Computed values

r²SCAN+rVV10 predicts that a single Cl adatom on the Cu(111) surface has a distance to the nearest Cu atom (at the easiest hop's saddle) of 2.30 Å, a height above the clean surface's outermost atom (at the easiest hop's saddle) of 1.95 Å, a Bader charge (at the easiest hop's saddle) of -0.55 e and a magnitude of its Hirshfeld spin moment (at the easiest hop's saddle) of 0.00 μB.